First-principles data

The recoil ejection of Cu from the surface of bare Cu(100) (kick 50° from the outward normal at a random open azimuth to the Cu atom, which has 8 Cu-Cu bonds to the surface and is outermost, 1.01 nm² cell at 0 K, one trajectory after a recoil of 8.799 eV) was studied in r2SCAN molecular dynamics (remark: may be off, as the trajectory didn't conserve energy well), where its displacement of Cu along the outward surface normal after 128.06 fs equals 3.50 Å and its displacement of Cu along the outward surface normal after 164.03 fs equals 4.00 Å.